- Mg6MnAs2 (space group P-62m), P-62m order with 50% unlike pairs: PBEsol+DMFT highest long-lived on-site d-electron moment in the paramagnetic (PM) phase 3.101 Bohr magnetons, highest instantaneous on-site magnetic moment of the d electrons 3.228 Bohr magnetons
- TaVSi₂As₂ (space group P4mm, tetragonal), +1.2% isotropic strain within the (110) plane: PBEsol+DMFT highest long-lived on-site d-electron moment in the paramagnetic (PM) phase 0.144 Bohr magnetons, highest instantaneous on-site magnetic moment of the d electrons 1.809 Bohr magnetons, m*/m_band 1.107
- Y4CoCuS2 (space group Amm2), -3% biaxial strain in the (001) plane: PBEsol+DMFT highest long-lived on-site d-electron moment in the paramagnetic (PM) phase 0.319 Bohr magnetons, highest instantaneous on-site magnetic moment of the d electrons 1.455 Bohr magnetons, m*/m_band 1.178
- SrCaFeGeO6 (space group P42/mmc): PBEsol+DMFT highest long-lived on-site d-electron moment in the paramagnetic (PM) phase 3.723 Bohr magnetons, highest instantaneous on-site magnetic moment of the d electrons 3.886 Bohr magnetons
- WMoIr₂Co₄ (space group Amm2, orthorhombic), -0.5% isotropic strain within the (001) plane: PBEsol+DMFT highest long-lived on-site d-electron moment in the paramagnetic (PM) phase 0.309 Bohr magnetons, highest instantaneous on-site magnetic moment of the d electrons 1.760 Bohr magnetons, m*/m_band 1.458
- Fe₅GaAl₂ (space group I4/mmm, tetragonal): PBEsol+DMFT highest long-lived on-site d-electron moment in the paramagnetic (PM) phase 2.156 Bohr magnetons, highest instantaneous on-site magnetic moment of the d electrons 2.495 Bohr magnetons
- ScZrCoZn (space group P4mm): PBEsol+DMFT highest long-lived on-site d-electron moment in the paramagnetic (PM) phase 0.468 Bohr magnetons, highest instantaneous on-site magnetic moment of the d electrons 1.497 Bohr magnetons, m*/m_band 1.367
- Zr5CrN6 (space group C2/m): PBEsol+DMFT (remark: not the ground state) highest long-lived on-site d-electron moment in the paramagnetic (PM) phase 2.602 Bohr magnetons, highest instantaneous on-site magnetic moment of the d electrons 2.861 Bohr magnetons